ZrHfO4 (I-4m2), (100) surface, 8.1 Å film by PET-OMat-S (machine-learned potential) => surface energy 0.9 J/m^2
GeBiSbSe4 (R3m) by r2SCAN+rVV10 (remark: doubtful: the gap is so narrow that the bands may be inverted) => direction-averaged hole mass m_h (harmonic mean) 0.223 m0
ordered InP0.25As0.75 (Pm, no. 6) by DFT-PBEsol => mean In–neighbor distance (4 nearest neighbors) 2.614 Å
AlB2N3 (Cc), (010) surface, 4.0 Å film by CHGNet 0.3.0 (machine-learned potential) => surface energy 1.6 J/m^2